Calculated properties

ordered RbBr0.5Cl2.5 in R-3m, no. 166 | r2SCAN+rVV10 | net spin moment 0.00 μB per atom
MgW2C3 in C2/m, no. 12 | r²SCAN | net spin moment 0.00 μB per atom
Li2HfV6N9 in P6322, no. 182 | r²SCAN (remark: the magnetic order is undecided) | net spin moment 0.01 μB per atom
Cu5Al9TiS20 in R-3m, no. 166 | r²SCAN | net spin moment 0.00 μB per atom